First-principles data

A surface O atom (bonded to Si, and to Si of the adsorbate; 0.4 Å below the adsorbate-free surface's top heavy atom) beside the adsorbed product of the step O-SiPh(OMe)2* + H2O → O-SiPh(OH)(OMe)* + MeOH (earlier: SiPh(OMe)3 binds at O-H and loses OMe as MeOH) on α-cristobalite SiO2(101) with 4.9 single silanols per nm² (coverage 0.61 per nm²) was studied in HSE06 ΔSCF on r2SCAN+rVV10 geometries (remark: its lab check passed, but had no case like this; the product may have lower forms), where its core-level O 1s binding energy (from the vacuum level of the adsorbate-free surface, calibrated to one measured line) equals 537.75 eV and its core-level O 1s binding-energy shift (relative to the substrate's own line) equals -0.20 eV.

A surface O atom (bonded to Hf, and to Hf of the adsorbate; level with the adsorbate-free surface's top heavy atom) beside the adsorbed product of the step (O)2Hf(NEtMe)2* + H2O → (O)2Hf(NEtMe)(OH)* + HNEtMe (earlier: Hf(NEtMe)4 binds at O-H and loses NEtMe as HNEtMe, then the grafted group loses NEtMe as HNEtMe to another O-H) on hydroxylated (-111) surface of monoclinic HfO2 with 2.3 terminal and 2.3 bridging OH groups per nm² (adsorbed at an areal density of 0.76/nm²) was studied in PBEsol ΔSCF on r2SCAN+rVV10 geometries (remark: its lab check passed, but had no case like this; the product may have lower forms), where its core-level O 1s binding energy (from the vacuum level of the adsorbate-free surface, calibrated to one measured line) equals 534.76 eV and its core-level O 1s binding-energy shift (relative to the substrate's own line) equals -0.59 eV.

An O atom (bonded to C and Si, and to Al of the surface) of intact adsorbed Si(OEt)4 on clean α-Al2O3(0001) surface (adsorbed at an areal density of 0.73/nm²) was studied in PBEsol ΔSCF on r2SCAN+rVV10 geometries (remark: its lab check passed, but had no case like this), where its core-level O 1s binding energy (from the vacuum level of the adsorbate-free surface, calibrated to one measured line) equals 538.99 eV and its core-level O 1s binding-energy shift (relative to the substrate's own line) equals 3.53 eV.